TmCrTeO6 (P-31c) was studied in r²SCAN+U, where its mean on-site force constant Φ_ii of Tm equals 193 N/m, its mean on-site force constant Φ_ii of Cr equals 406 N/m, its mean on-site force constant Φ_ii of Te equals 756 N/m and its mean on-site force constant Φ_ii of O equals 242 N/m.
Within DFT (r2SCAN), LiCuO2 (C2/m) is found to have a mean on-site force constant Φ_ii of Li of 44 N/m, a mean on-site force constant Φ_ii of Cu of 438 N/m and a mean on-site force constant Φ_ii of O of 220 N/m.
Cd4BeSe5 (I-4) was studied in r²SCAN+rVV10, where its mean on-site force constant Φ_ii of Cd equals 91 N/m, its mean on-site force constant Φ_ii of Be equals 103 N/m and its mean on-site force constant Φ_ii of Se equals 127 N/m.
Sr3TeSe2 (P-3m1) was studied in r²SCAN+rVV10, where its mean on-site force constant Φ_ii of Sr equals 73 N/m, its mean on-site force constant Φ_ii of Te equals 77 N/m and its mean on-site force constant Φ_ii of Se equals 69 N/m.